| Crystal | Symmetry | Theory | Remark | Highest phonon wavenumber at q = 0 (without LO–TO splitting) [1/cm] |
|---|---|---|---|---|
| Sr2FeO3 | Immm | HISS | doubtful; without LO-TO splitting | 579 |